DFT results

dried a-SiO2 slab with a free OH coverage of 1.4 nm⁻² and strained Si exposed at the surface, C atom (in CH3AlCl; bonded to 3 H and Al) of reacted AlMe2Cl (split into CH3AlCl (on O) and CH3 (on Si)), coverage 0.69 per nm²; PBEsol ΔSCF on r²SCAN+rVV10 geometries (remark: its lab check passed, but had no case like this; one small patch, and a learned potential made the glass; the surface is metastable, as it has a lower form; other products may be lower); C 1s BE (vs. E_vac of the adsorbate-free surface, one-point calibration to experiment): 290.09 eV